Computed values

bare Ge(100)-p(2×2) surface with asymmetric dimers, recoil ejection of Ge from the surface, outermost Ge atom (3 Ge–Ge bonds to the surface) given a recoil energy of 6.674 eV along the outward normal, 1.28 nm² cell, 0 K, single trajectory
functional: r2SCAN molecular dynamics
magnetization integrated over the atomic spheres of the Ge at 144.48 fs: 0.71 Bohr magnetons
magnetization integrated over the atomic spheres of the Ge at 177.44 fs: 0.73 Bohr magnetons
magnetization integrated over the atomic spheres of the Ge at 224.69 fs: 0.75 Bohr magnetons